compound & space group & case & theory & mean distance from N to 2 W neighbours (for the defect's N) [Å] \\
\hline
2H-WSe2 & P63/mmc & N on Se's site next to Nb on W's site, 2H polytype, at the measured lattice, charge -1, Cs symmetry & RPBE & 2.007 \\